Compound & Case & Method & Remark & Result \\
\hline
Cl/Ge(110) & reaction SiH2Cl2(g) + Cl* → H* + SiHCl3(g) (exchange with a surface group; the two bonds swap partners) at a surface Ge atom, 1.36 nm² cell & transition-state theory on RPBE//r²SCAN+rVV10 & not checked against measurements; includes the strain of a crowded layer & common logarithm of the barrier-crossing frequency per free site, in s⁻¹, from the gas at 1 Torr and 300 °C -23.6; common logarithm of the barrier-crossing frequency per free site, in s⁻¹, from the gas at 1 Torr and 400 °C -19.9; common logarithm of the barrier-crossing frequency per free site, in s⁻¹, from the gas at 1 Torr and 500 °C -17.2 \\
H-covered (000-1) surface of the 4H polytype of SiC, with bilayer steps & reaction AlCH3(g) + H* → AlH(CH3)* (insertion in a surface bond) at a surface Si atom at a step's edge, 2.62 nm² cell & transition-state theory on ωB97M-V//r²SCAN+rVV10 & not checked against measurements & common logarithm of the barrier-crossing frequency per free site, in s⁻¹, from the gas at 1 Torr and 1100 °C -1.6; common logarithm of the barrier-crossing frequency per free site, in s⁻¹, from the gas at 1 Torr and 1350 °C -0.8; common logarithm of the barrier-crossing frequency per free site, in s⁻¹, from the gas at 1 Torr and 1600 °C -0.3; log k (base 10, s⁻¹) referenced to the adsorbed state, T = 1100 °C 6.6 \\
H-covered Si(001)-2×1, strained by −1.5% in its plane & reaction SiCl2(g) + H* → SiHCl2* (insertion in a surface bond) at a surface Si atom, 2.29 nm² cell & transition-state theory on HSE06-D3(BJ)//r²SCAN+rVV10 & not checked against measurements & common logarithm of the barrier-crossing frequency per free site, in s⁻¹, from the gas at 1 Torr and 400 °C 2.4; common logarithm of the barrier-crossing frequency per free site, in s⁻¹, from the gas at 1 Torr and 600 °C 2.2; common logarithm of the barrier-crossing frequency per free site, in s⁻¹, from the gas at 1 Torr and 800 °C 2.2; common logarithm of the barrier-crossing frequency per free site, in s⁻¹, from the gas at 1 Torr and 1000 °C 2.2; log k (base 10, s⁻¹) referenced to the adsorbed state, T = 400 °C 7.2; log k (base 10, s⁻¹) referenced to the adsorbed state, T = 600 °C 8.4 \\
(111)-oriented copper with a clean surface & etch step NF3(g) → F (on 3 Cu) + NF2 (on 1 Cu) (NF3 breaking its N-F bond), 0.88 nm² cell & transition-state theory on r²SCAN+rVV10 & not checked against measurements; a structure isn't fully relaxed & log10 of the gas-surface reaction rate per open site in s⁻¹ at 1 Torr and 25 °C, gas phase as the initial state 1.1; log10 of the gas-surface reaction rate per open site in s⁻¹ at 1 Torr and 250 °C, gas phase as the initial state 1.8; log10 of the gas-surface reaction rate per open site in s⁻¹ at 1 Torr and 600 °C, gas phase as the initial state 2.4; common logarithm of the elementary-step rate constant in s⁻¹ at 25 °C, referenced to the adsorbed state 8.2; common logarithm of the elementary-step rate constant in s⁻¹ at 250 °C, referenced to the adsorbed state 10.1 \\
α-cristobalite SiO2(101) slab terminated by 4.9 single Si–OH groups per nm² of surface & etch step (*CH2)(*O)2SiF + HF(g) → (*CH2)(*O)SiF2 + *OH (HF breaking the Si-O back bond; CH2 in place of one of the site's O neighbours), 1.63 nm² cell & transition-state theory on rev-vdW-DF2//r²SCAN+rVV10 & r2SCAN+rVV10 missed its lab check on barriers & log10 of the elementary-step rate per free surface site in s⁻¹ from the gas at p = 1 Torr and T = 250 °C -6.5; log10 of the elementary-step rate per free surface site in s⁻¹ from the gas at p = 1 Torr and T = 600 °C -2.9; decadic logarithm of the barrier-crossing rate constant in s⁻¹ from the adsorbed state at 25 °C -13.4; decadic logarithm of the barrier-crossing rate constant in s⁻¹ from the adsorbed state at 250 °C -2.2; decadic logarithm of the barrier-crossing rate constant in s⁻¹ from the adsorbed state at 600 °C 3.7 \\
clean Si(001)-2×1 & reaction SiH4(g) → SiH3* + H* (dissociative adsorption) at neighbouring atoms of two dimers in one row (bare Ge and bare Ge), 2.36 nm² cell & transition-state theory on r²SCAN+rVV10 & this method missed its lab check on barriers; a state with two lone dangling bonds may have a lower, spin-polarized form & common logarithm of the barrier-crossing frequency per free site, in s⁻¹, from the gas at 1 Torr and 400 °C 1.3; common logarithm of the barrier-crossing frequency per free site, in s⁻¹, from the gas at 1 Torr and 600 °C 1.8; common logarithm of the barrier-crossing frequency per free site, in s⁻¹, from the gas at 1 Torr and 800 °C 2.1; common logarithm of the barrier-crossing frequency per free site, in s⁻¹, from the gas at 1 Torr and 1000 °C 2.4; log k (base 10, s⁻¹) referenced to the adsorbed state, T = 400 °C 8.3; log k (base 10, s⁻¹) referenced to the adsorbed state, T = 600 °C 9.1 \\
β-Si3N4(0001) with F and NH coverages of 6.0 and 6.0 nm⁻² & etch step (*N)2(*NH)SiF + H2O(g) → (*N)2SiF(OH)···*NH2 (H2O adding across the Si-N back bond (to *NH)), 1.50 nm² cell & transition-state theory on HSE06-D3(BJ)//r²SCAN+rVV10 with a CCSD(T) cluster correction & r2SCAN+rVV10 missed its lab check on barriers & log10 of the elementary-step rate per free surface site in s⁻¹ from the gas at p = 1 Torr and T = 25 °C -22.9; log10 of the elementary-step rate per free surface site in s⁻¹ from the gas at p = 1 Torr and T = 250 °C -12.4; log10 of the elementary-step rate per free surface site in s⁻¹ from the gas at p = 1 Torr and T = 600 °C -6.6; decadic logarithm of the barrier-crossing rate constant in s⁻¹ from the adsorbed state at 25 °C -18.7; decadic logarithm of the barrier-crossing rate constant in s⁻¹ from the adsorbed state at 250 °C -6.1; decadic logarithm of the barrier-crossing rate constant in s⁻¹ from the adsorbed state at 600 °C 0.6 \\
amorphous AlOF & ligand transfer F* + AlCl(CH3)2 → Cl* + AlF(CH3)2, which hands Cl to a top Al atom (originally bonded to 4 F and 2 O), 1.39 nm² cell & transition-state theory on ωB97M-V//r²SCAN+rVV10 & r2SCAN+rVV10 missed its lab check on barriers; a higher saddle may lie on the way; a lower path may exist; one site of one small amorphous model; the barrier may be largely the molecule's release from another site; the products lie above the transition state; the starting site has a lower form & log10 of the gas-surface reaction rate per open site in s⁻¹ at 1 Torr and 350 °C, gas phase as the initial state -1.4; common logarithm of the elementary-step rate constant in s⁻¹ at 150 °C, referenced to the adsorbed state -7.7; common logarithm of the elementary-step rate constant in s⁻¹ at 250 °C, referenced to the adsorbed state -3.9; common logarithm of the elementary-step rate constant in s⁻¹ at 350 °C, referenced to the adsorbed state -1.4 \\